Calculated properties

cubic PbTiO<sub>3</sub> (Pm-3m, cubic) by r²SCAN+rVV10 -> mass density 8.33 g/cm^3, energy above the lowest-energy combination of other phases 19 meV per atom, cohesion energy 5.90 eV per atom; vs measured: PbTiO3 (macedonite, tetragonal perovskite, P4mm): density 7.82 g/cm³
ErSc<sub>3</sub>O<sub>6</sub> (Pcca, orthorhombic) by PBEsol -> enthalpy of formation -3.65 eV per atom
Sc<sub>2</sub>HfNi<sub>2</sub>Ge<sub>3</sub> (Cmcm, orthorhombic) by r²SCAN, from the Fermi surface -> average plasma frequency 2.83 eV
KVTeO<sub>6</sub> (C2, monoclinic) by r²SCAN -> mass density 4.18 g/cm^3, cohesion energy 4.61 eV per atom
ScCo2Si2 (I4/mmm) by LDA -> enthalpy of formation -0.90 eV per atom
TiBeH (P4/nmm, tetragonal) by r²SCAN -> mass density 3.49 g/cm^3, energy above the lowest-energy combination of other phases 157 meV per atom, cohesion energy 3.85 eV per atom, total density of states (TDOS) at E<sub>F</sub> 0.49 per eV per atom
Rb<sub>4</sub>Au<sub>3</sub>Se<sub>3</sub>Br (P-6m2, hexagonal) by r²SCAN+rVV10 -> average volume per atom 32.6 Å³/atom
MgGe<sub>3</sub>Te<sub>4</sub> (R3m, rhombohedral) by r²SCAN+rVV10, averaged at 300 K -> mean hole effective mass m<sub>h</sub>* 0.14 m0
LiPt<sub>2</sub>Cu (Pmm2, orthorhombic) by r²SCAN -> ρ<sub>el</sub>-ph (T = 300 K, lowest-resistivity direction) 3.96 uOhm cm, maximum-to-minimum directional resistivity ratio 3.18, Ziman resistivity ρ<sub>e</sub>-ph at T = 77 K (r²SCAN) 0.94 uOhm cm, r2SCAN phonon-limited TCR at 300 K 0.36 % per K, electron transport lifetime τ<sub>tr</sub> at 300 K (Drude model, r2SCAN) 20.6 fs, plasma energy ħω_p (r2SCAN) 6.56 eV
Na3PO3S (R3c) by HSE06 -> calculated minimum vertical gap between the valence and conduction bands 5.25 eV
Ag<sub>3</sub>TeI (Cc, monoclinic) by HSE06 -> calculated band gap 1.34 eV
Rb<sub>5</sub>TlS<sub>4</sub> (P-42m, tetragonal) by LDA -> attenuation length at a wavelength of 30.4 nm from time-dependent DFT 52.4 nm, attenuation length at a wavelength of 58.4 nm from time-dependent DFT 13.0 nm, TD-DFT reflectivity R at λ = 30.4 nm 0.28 %, TD-DFT reflectivity R at λ = 58.4 nm 4.1 %, 1/e absorption depth at 30.4 nm normalised to that at 58.4 nm 4.0
ordered K<sub>0.5</sub>Li<sub>0.5</sub>F (Pbca, orthorhombic) by r²SCAN+rVV10 -> enthalpy of formation -3.04 eV per atom
HfSi (Cmcm, orthorhombic) by PBEsol, harmonic -> lowest zone-centre optic phonon wavenumber calculated with PBEsol (negative when imaginary) 118 cm⁻¹, PBEsol maximum zone-center phonon frequency without the nonanalytic term 419 cm⁻¹, lowest phonon frequency at cell-doubling q-points (PBEsol, negative if imaginary) 78 cm⁻¹, most negative phonon frequency (PBEsol, 0 if no imaginary modes) 0 cm⁻¹, PBEsol highest phonon frequency ω<sub>max</sub> 436 cm⁻¹, average phonon frequency (PBEsol) 237 cm⁻¹
RuTe<sub>2</sub> (Pa-3, cubic) by r²SCAN, of the electrons alone, at long wavelengths -> optical refractive index 4.220, optical birefringence 0.000
Th<sub>5</sub>Ge<sub>3</sub> (P6<sub>3</sub>/mcm, hexagonal) by r²SCAN -> average volume per atom 27.8 Å³/atom